Task: estimate the BEEF-vdW on rev-vdW-DF2 geometries result for an ordered monolayer of the phosphonic acid C2H7O3P (R-PO(OH)2 → RPO3H* + ½ H2, R = ethyl) on bare Pt(111) (3.75 molecules per nm², 1 per cell) (remark: not checked against measurements).
Answer: reaction energy per molecule relative to the uncoated surface and gas-phase molecules (negative = favorable) -0.48 eV and Φ$_{bare}$ 5.93 eV

Task: estimate the LAK on r2SCAN geometries result for a hydroxyl's O at interstitial H (charge -1; with two electrons trapped on metals) in non-crystalline In–Ga–Zn oxide with [In]:[Ga]:[Zn] = 2:1:2 (remark: such values missed their lab check; a learned potential made the glass; most sites may ionize in a larger cell; some sites aren't minima in HSE06; most sites include a lasting rearrangement of the glass; most sites are probably less stable than at charge +1).
Answer: unsigned ¹⁷O QCC (C_Q), avg. of 30 sites 5.58 MHz, unsigned ¹⁷O QCC (C_Q), min. over 30 sites 3.34 MHz, largest absolute ¹⁷O quadrupole coupling constant C_Q among 30 sites 7.47 MHz, 1σ scatter of absolute ¹⁷O C_Q values over 30 sites 1.13 MHz, ¹⁷O quadrupole coupling constant magnitude C_Q averaged over the 3 sites where the ¹⁷O bonds to 2 In 6.35 MHz and 3-site mean of the magnitude of C_Q = eQV_zz/h for O-17 bound to 2 In and 1 Ga 4.67 MHz

Task: estimate the ωB97M-V/SMD//B3LYP-D4 result for the second saddle point along the path for aqueous-phase Si–N cleavage by H$_{2}$F$_{3}$⁻ in a Si(NHSiH$_{3}$)F$_{2}$–NHSiH$_{3}$ cluster representing silicon nitride (3 further explicit waters, etchant at 1 mol/L, associative path; at this point: 2 H transfers).
Answer: bond order (Wiberg) of the Si–N linkage to the departing fragment 0.80, IAO net charge q(Si) of the central atom 1.92 e and leaving-nitrogen IAO charge -1.18 e

Q: What does PBEsol on r2SCAN geometries give for Zn-for-Cu substitution in amorphous Cu$_{50}$Zr$_{50}$ (mean over sites) (remark: not checked against measurements; a learned potential made the glass; some hops end in hardly any well; only 1 site gave a value; sites were chosen for an easy hop of the host's atom)?
A: The ΔE‡ for the hop into a neighboring Cu vacancy is 0.31 eV.

Task: estimate the r2SCAN molecular dynamics result for the recoil ejection of H2O from the surface of amorphous HfO2 with 6.7 OH per nm², then modified (added HCl: 0.8 per nm²) (kick along the outward normal to the group H2O as a whole, which has 1 O-Hf bond to the surface and whose O lies 0.73 Å below the highest atom, 1.19 nm² cell at 0 K, one trajectory after a recoil of 1.911 eV) (remark: may be off, as the trajectory didn't conserve energy well; a learned potential made the glass).
Answer: sphere-integrated magnetic moment on the H$_{2}$O fragment after 11.8 fs 0.00 μ_B, sphere-integrated magnetic moment on the H$_{2}$O fragment after 26.8 fs 0.00 μ_B, sphere-integrated magnetic moment on the H$_{2}$O fragment after 46.3 fs 0.00 μ_B, sphere-integrated magnetic moment on the H$_{2}$O fragment after 68.8 fs 0.00 μ_B, sphere-integrated magnetic moment on the H$_{2}$O fragment after 95.8 fs 0.00 μ_B and sphere-integrated magnetic moment on the H$_{2}$O fragment after 127.3 fs 0.00 μ_B

Task: estimate the DFT-r2SCAN result for a Zn atom (bonded to 4 O; to 5 O without the defect; 1.92 Å from the defect) at an O vacancy (charge 0; the missing O was bonded to 1 In, 1 Ga and 1 Zn; nearest metals Ga at 1.7 Å, Zn at 1.9 Å, In at 2.4 Å, Zn at 3.0 Å and Zn at 3.5 Å) in amorphous In-Ga-Zn oxide (In:Ga:Zn = 4:2:3) (remark: not checked against measurements; a learned potential made the glass; with the core hole its sign may differ).
Answer: initial-state Zn 1s core-level shift (CLS) from the mean Zn binding energy in the defect-free film -0.14 eV and initial-state Zn 1s core-level shift (CLS) from the same atom's binding energy in the pristine structure 0.60 eV

Q: What does r2SCAN+rVV10 give for a loss peak (mostly the O-H stretch of OH bonded to Si) in the infrared difference spectrum (after less before, reacting groups only, field normal to the surface, 20 cm-1 line width) of the step O-SiMe3* + Sn(NMe2)4 → O-Sn(NMe2)3* + SiMe3(NMe2) (earlier: SiMe3(NMe2) binds at O-H and loses NMe2 as HNMe2) on alpha-cristobalite SiO$_{2}$ (101) surface carrying 4.9 × 10¹⁴ single silanols/cm² (1.6 nm² cell) (remark: not checked against measurements; the product may have lower forms)?
A: The loss of infrared intensity per cell, expressed as that of a single line of equal height is 29 km/mol.

Q: What does DFT-r2SCAN give for calcium and molybdenum co-doped HfO$_{2}$, monoclinic P21/c polymorph, 3.12% and 3.12% of cation sites respectively (stress-free, one quasi-random Hf30CaMoO64 cell) (remark: not checked against measurements)?
A: The mean high-frequency relative permittivity is 4.66.

Task: estimate the HSE06 ΔSCF on r2SCAN+rVV10 geometries result for a surface Ga atom (bonded to 4 O, and to N of the adsorbate; 1.9 Å below the adsorbate-free surface's top heavy atom) beside the adsorbed product of the step O-Sn(NMe2)3* + H2O → O-Sn(NMe2)2(OH)* + HNMe2 (earlier: Sn(NMe2)4 binds at O-H and loses NMe2 as HNMe2) on hydroxylated β-Ga2O3(010), with 5.8 terminal OH and 5.8 bridging OH per nm² (coverage 0.73 per nm²) (remark: its lab check passed, but had no case like this; its calibration, in a metal, may not carry over; the product may have lower forms).
Answer: Ga 2p3/2 core-level binding energy (CLBE, from the surface's pre-adsorption vacuum level, aligned to one measured peak) 1122.71 eV

Q: What does DFT-r2SCAN give for a Ga atom (bonded to 4 O; 3.87 Å from the defect) at an O vacancy (charge +2; the missing O was bonded to 1 Ga and 2 Zn; nearest metals Zn at 1.9 Å, Ga at 2.2 Å, Zn at 2.6 Å, Ga at 3.2 Å and Ga at 3.9 Å) in amorphous GaZnO_x (Ga/Zn = 1/2) (remark: not checked against measurements; a learned potential made the glass; includes a lasting rearrangement of the glass; without the cell's charged background, about 0.2 eV higher per unit of positive charge; with the core hole its sign may differ)?
A: The initial-state Ga 1s core-level shift (CLS) from the mean Ga binding energy in the defect-free film is 0.79 eV and the initial-state Ga 1s core-level shift (CLS) from the same atom's binding energy in the pristine structure is 0.50 eV.

Task: estimate the DFT-r2SCAN result for an O atom (bonded to 1 In, 1 Ga and 2 Zn; to 1 In, 1 Ga and 1 Zn without the defect; 3.99 Å from the defect) at interstitial H (charge -1; as a hydroxyl; nearest metals Zn at 2.3 Å, Ga at 2.5 Å, In at 2.7 Å, In at 3.0 Å and Ga at 3.1 Å) in non-crystalline In–Ga–Zn oxide with [In]:[Ga]:[Zn] = 2:3:1 (remark: not checked against measurements; a learned potential made the glass; it may ionize in a larger cell; metals trap two of the electrons, and in HSE06 such forms are almost never as stable as charge +1; includes a lasting rearrangement of the glass; without the cell's charged background, about 0.2 eV higher per unit of positive charge; with the core hole its sign may differ).
Answer: initial-state O 1s core-level shift (CLS) from the mean O binding energy in the defect-free film 0.16 eV and initial-state O 1s core-level shift (CLS) from the same atom's binding energy in the pristine structure 0.13 eV

Task: estimate the HSE06-D3(BJ)//r2SCAN+rVV10 with a ωB97M-V cluster correction result for the etch step (*Si)SiCl3 + Cl(g) → *Si• + SiCl4(g) (Cl• breaking the last Si-Si back bond; once the site has reacted with 2 HCl) on (2×1)-reconstructed Si(100) carrying one H on every dimer atom (1.18 nm² cell) (remark: not checked against measurements; without the halogen atom's spin-orbit coupling).
Answer: adsorption energy of the unreacted molecule (negative = exothermic) -0.16 eV

Q: What does DFT (LDA) give for a bilayer of H-WSTe (S-W-Te from the bottom) in AbA CbC stacking (sites lettered from the bottom, anions in capitals) (remark: not checked against measurements)?
A: The relative stacking energy (AbA BaB set to zero) is 41.95 meV per unit cell, the d$_{int}$ (distance between the layers' facing atomic planes) is 3.289 Å, the change in electrostatic potential from the bottom vacuum to the top vacuum is 2440.5 mV, the in-plane rigid-layer mode frequency is 9.1 cm-1 and the rigid-layer breathing mode frequency is 22.2 cm-1.

Task: estimate the DFT-r2SCAN result for H$_{\mathrm{i}}$ in alpha-quartz GeO$_{2}$ (#152) (charge +1, C1 symmetry, atom: the defect's H, with 1 O as neighbours).
Answer: H···A distance (A = nearest acceptor faced by O–H, here O) 2 Å, O···O distance to the nearest acceptor that the O–H bond points toward 2.99 Å and O–H···O bond angle for the closest acceptor that O–H points towards 178 deg

Task: estimate the PBEsol ΔSCF on r2SCAN+rVV10 geometries result for a C atom (bonded to 2 H and C, and to Si of the surface) of intact adsorbed C2H4 on bare β-Si3N4(0001) (coverage 0.67 per nm²) (remark: its lab check passed, but had no case like this; the surface is metastable, as it has a lower form).
Answer: C 1s core-level binding energy (CLBE, from the surface's pre-adsorption vacuum level, aligned to one measured peak) 289.50 eV

Q: What does harmonic transition-state theory on optB88-vdW//rev-vdW-DF2 give for the reaction Hf(MeCp)* → Hf* + (MeCp)* on Si-terminated HfSi(210) (axes b < c < a) (remark: the same calculation in rev-vdW-DF2 missed its lab check on barriers; a much lower path may exist)?
A: The log₁₀ of the forward rate constant k$_{f}$ (s⁻¹) at 200 °C is -7.4, the log₁₀ of the forward rate constant k$_{f}$ (s⁻¹) at 300 °C is -3.9, the log₁₀ of the forward rate constant k$_{f}$ (s⁻¹) at 400 °C is -1.4 and the log10 of the site-normalized backward rate constant in s⁻¹ at unit coverages, 300 °C is 9.4.

Task: estimate the HISS result for V_Ge close to the interface between pseudomorphic Ge and Si(001) (0.7 Å into the Ge from interface 1, at a site bonded to 2 Ge + 2 Si) (remark: one site in one model; the same calculation in HSE06 missed its lab check).
Answer: trap energy E$_{T}$ − E$_{V}$ for the 0/-1 transition, referenced to the Ge valence band 0.16 eV and trap energy E$_{T}$ − E$_{V}$ for the -1/-2 transition, referenced to the Ge valence band 0.44 eV

Task: estimate the optB88-vdW//rev-vdW-DF2 result for SiHCl$_{3}$* → SiCl$_{3}$* + H* on Si-terminated C54-TiSi$_{2}$(111) with preadsorbed C$_{6}$H$_{6}$ at 1.7 nm⁻² (1.82 nm² cell) (remark: the same calculation in rev-vdW-DF2 missed its lab check on clean surfaces' barriers; any barrier to entering the layer is left out; no saddle, as the path falls straight to the products).
Answer: E$_{max}$(proposed path) − E(gas-phase reactant) -0.63 eV

Task: estimate the DFT-PBEsol result for Y-doped polar orthorhombic HfO$_{2}$ (Pca2₁) with Y on 12.5% of cation sites and charge-compensating vacancies on 3.12% of O sites ((111) film at 0% biaxial strain, one quasi-random Hf28Y4O62 cell, uniform polarization reversal with the polar and spacer layers swapping roles) (remark: the same calculation in r2SCAN+rVV10 missed its lab check; real films switch at far lower fields).
Answer: E$_{c}$,int from the path's maximum slope, forward direction 8.5 MV/cm and intrinsic coercive field from max. dE/dP along the path, backward switching 2.8 MV/cm

Task: estimate the LAK on r2SCAN geometries result for the 24 Zn atoms in amorphous InZnO_x (In/Zn = 2/1) (defect-free, quenched sample 6) (remark: such values missed their lab check; a learned potential made the glass).
Answer: all-site mean magnitude of C_Q (eQV_zz/h) for ⁶⁷Zn 22.3 MHz, mean zinc-67 quadrupolar coupling magnitude C_Q for the 19 atoms with 4 oxygen nearest neighbours 21.6 MHz and mean zinc-67 quadrupolar coupling magnitude C_Q for the 4 atoms with 5 oxygen nearest neighbours 18.6 MHz

Q: What does a mean-field microkinetic model on r2SCAN+rVV10//rev-vdW-DF2 (worse than guessing on published processes) give for thermal ALD of Ni2Al3 on Al-terminated Ni2Al3(10-11) from Ni(PF3)4, then Al(CH3)3 (doses: 10 Pa for 2 s then 100 Pa for 10 s, with 5 s purges) (remark: this model missed its lab check; saturation is unsure, as dense layers rebuild the surface; no growth of Ni2Al3, with solid C favoured; that may be false, as this functional puts deposition too far uphill; the co-reactant alone keeps depositing its own metal)?
A: The net areal density of Al atoms added per cycle at 300 °C is 0.77 atoms/nm² and the net areal density of Ni atoms added per cycle at 300 °C is 0.00 atoms/nm².

Task: estimate the optB88-vdW//rev-vdW-DF2 result for the dissociation of adsorbed CH$_{3}$CH(CH$_{3}$)NCHCHNC(CH$_{3}$)CH$_{3}$ into adsorbed CH$_{3}$CH(CH$_{3}$)NCHCNC(CH$_{3}$)CH$_{3}$ and H on Ni(111) (remark: not checked against measurements).
Answer: energy change of the surface reaction, each species adsorbed on its own -0.17 eV

Task: estimate the rev-vdW-DF2//r2SCAN+rVV10 result for the removal of one surface atom as LaF3(g) on restructured fluorinated hexagonal-La$_{2}$O$_{3}$(0001) slab with F, after HF adsorption at 1.7 per nm² (1.20 nm² cell) (remark: not checked against measurements; a rebuilt layer, which a real surface needn't reach; an upper bound).
Answer: minimum removal energy over the sites sampled, any ligands coming from the surface 5.40 eV

Q: What does DFT-HSE06 give for an O vacancy with added 2 H near the interface of SiO2 on the polar faces of 4H-SiC (model 3) (0.8 Å into the amorphous SiO2 from interface 1, the Si face, (0001), of 4H-SiC against SiO2) (remark: one site in one model; this method missed its lab check)?
A: The Fermi-contact term A$_{iso}$ for Si-29, atom of highest spin density, q = +1 is -620.0 MHz.

Q: What does HSE06 on r2SCAN geometries give for interstitial H at the threading edge (a-type) dislocation in GaN (P63mc) (Burgers vector 1/3⟨11-20⟩, line along [0001], glide plane (1-100), core structure: 8 ring, one defect per 10.4 Å of line) (remark: the same calculation in r2SCAN missed its lab check in Si; the clean core has a lower form, which was corrected for; the core shifts or is rebuilt, so it depends on the defects' spacing)?
A: The defect–dislocation binding energy for q = +1, positive for attraction is 2.60 eV and the defect–dislocation binding energy for q = -1, positive for attraction is 4.02 eV.

Task: estimate the rev-vdW-DF2 result for the reaction Ti(CH3CH(CH3)O)2* + H* → Ti(CH3CH(CH3)O)* + CH3CH(CH3)OH* on Si/Ti-terminated Ti5Si3(0001) (remark: this method puts whole depositions too far uphill; the program warned about an electronic state).
Answer: energy change of the surface reaction, each species adsorbed on its own 2.46 eV

Task: estimate the HSE06 on r2SCAN geometries result for an O atom (bonded to 3 Ga; 3.62 Å from the defect) at interstitial H (charge +1; as a hydroxyl; nearest metals Ga at 2.3 Å, Ga at 2.6 Å, Ga at 2.8 Å, Ga at 2.8 Å and Ga at 2.8 Å) in amorphous InGaO_x (In/Ga = 1/5) (remark: such values missed their lab check; a learned potential made the glass).
Answer: ¹⁷O QCC (C_Q) 6.15 MHz

Q: What does r2SCAN+rVV10 give for (Ga, La) co-doped layered hexagonal AlN with 4.17% Ga and 4.17% La on the cation sites, layers held flat (stress-free, one quasi-random Al44Ga2La2N48 cell) (remark: not checked against measurements)?
A: The a-axis lattice parameter is 3.331 Å and the cell parameter c is 4.257 Å.

Q: What does PBEsol on r2SCAN geometries give for chromium diffusing by the vacancy mechanism in TaN (#189) (on Ta's site, paired with a vacancy of Ta) (remark: not checked against measurements; activation energies built on it missed their lab check)?
A: The migration barrier within the (001) plane is 4.40 eV, the upper-bound activation energy for migration in three dimensions is 4.68 eV and the highest transition-state energy among the impurity hops, referenced to the ground-state impurity–vacancy complex is 2.22 eV.

Q: What does a mean-field microkinetic model on rev-vdW-DF2 (worse than guessing on published processes) give for two-step rhodium thermal ALD on a Rh(100) substrate with a Rh(hfacac)(CO)$_{2}$–H$_{2}$O pulse sequence (doses: 10 Pa for 2 s then 100 Pa for 10 s, with 5 s purges, hfac: hexafluoroacetylacetonate) (remark: this model missed its lab check; the model has no sink for the precursor's carbon, so any that stays limits growth; no sign that the precursor is stable; saturation is unsure, as dense layers rebuild the surface; the precursor may go on decomposing, so the real window may end far lower)?
A: The top of the ALD temperature window over a 50 to 400 °C sweep is 400 °C.

Q: What does rev-vdW-DF2 give for Ru(Me-amd)(CO) adsorbed on Al/Ru-terminated RuAl(110) (Me-amd: N,N'-dimethylacetamidinate)?
A: The Bader net charge Q$_{ads}$ is -1.61 e, the change in work function due to adsorption of one adsorbate per 1.01 nm² is -1.05 eV and the top harmonic vibrational frequency of the adsorbed species is 3041 cm-1.

Task: estimate the DFT-PBEsol result for diffusion of the pair of substitutional P and a vacancy on Al sites along the coincidence interface of Al3Sc(111) with Ta-terminated WC-type TaN(0001) (matched at 1:4 surface cells, rotated by 0°, TaN strained by -1.6% and -1.6%) (remark: the same calculation in r2SCAN missed its lab check; an idealized interface).
Answer: activation energy for migration along [10$\bar{1}$] 1.14 eV, activation energy for migration along [$\bar{1}$2$\bar{1}$] 1.14 eV, migration barrier along the easiest direction, referenced to bulk 0.00 eV and migration barrier in the easiest direction minus the bulk's, plus the segregation energy -0.13 eV